{"formula": "HfO2", "sg": "P42/mnm", "case": "on the lattice of TiO2", "xc": "PBEsol", "softest optical mode frequency at q = 0 (negative if unstable) [cm^-1]": -220.5}
{"formula": "L12 Co3Ta", "xc": "SevenNet-0 (machine-learned potential)", "softest optical mode frequency at q = 0 (negative if unstable) [cm^-1]": 107.7}
{"formula": "MoSSe", "case": "sheet, -1% biaxial strain in its plane", "xc": "SevenNet-0 (machine-learned potential)", "softest optical mode frequency at q = 0 (negative if unstable) [cm^-1]": 148.3}
{"formula": "S4SnW", "sg": "Cmmm", "xc": "MACE-MPA-0 (machine-learned potential)", "remark": "doubtful: it relaxed to a cell whose proportions differ from the given one's by over 8%", "softest optical mode frequency at q = 0 (negative if unstable) [cm^-1]": -73.91}
{"formula": "C4Nb2TaTi", "sg": "P2/m", "case": "+1.2% uniaxial strain along [010]", "xc": "PET-MAD-S 1.6 (machine-learned potential)", "softest optical mode frequency at q = 0 (negative if unstable) [cm^-1]": 102.3}
{"formula": "Pb2ZrTiO6", "sg": "Pmm2", "xc": "PBEsol", "remark": "doubtful", "softest optical mode frequency at q = 0 (negative if unstable) [cm^-1]": 15.88}
{"formula": "GeSi", "sg": "P-3m1", "case": "+2.4% biaxial strain in the (11-20) plane, other dimensions held", "xc": "Tersoff (force field)", "softest optical mode frequency at q = 0 (negative if unstable) [cm^-1]": 142.4}
{"formula": "CdHgI4", "sg": "P-4m2", "xc": "vdW-DF", "softest optical mode frequency at q = 0 (negative if unstable) [cm^-1]": 13.12}
{"formula": "N6NbTa5", "sg": "Imm2", "xc": "PET-OMat-S (machine-learned potential)", "softest optical mode frequency at q = 0 (negative if unstable) [cm^-1]": 150.4}
{"formula": "GaInLiPt", "sg": "F-43m", "xc": "PBEsol", "softest optical mode frequency at q = 0 (negative if unstable) [cm^-1]": 117.6}
{"formula": "GeSi3", "sg": "P-4m2", "case": "+2% biaxial strain in the (100) plane", "xc": "Tersoff (force field)", "softest optical mode frequency at q = 0 (negative if unstable) [cm^-1]": 208.6}
{"formula": "CSi", "sg": "P63/mmc", "case": "at 8 GPa", "xc": "rev-vdW-DF2", "softest optical mode frequency at q = 0 (negative if unstable) [cm^-1]": 27.29}
{"formula": "Zr3TiSiAl3", "sg": "Pm", "xc": "PET-OMat-S (machine-learned potential)", "softest optical mode frequency at q = 0 (negative if unstable) [cm^-1]": 71.31}
{"formula": "Ba3Ga3O14Si2V", "sg": "P321", "xc": "SevenNet-0 (machine-learned potential)", "softest optical mode frequency at q = 0 (negative if unstable) [cm^-1]": 78.37}
{"formula": "GaInN2", "sg": "Pmc21", "case": "+0.75% uniaxial strain along [010]", "xc": "GFN1-xTB (tight binding)", "softest optical mode frequency at q = 0 (negative if unstable) [cm^-1]": 68.68}
{"formula": "SnGeO4", "sg": "Cmmm", "case": "+4.5% uniaxial strain along [100]", "xc": "LDA", "softest optical mode frequency at q = 0 (negative if unstable) [cm^-1]": 125.5}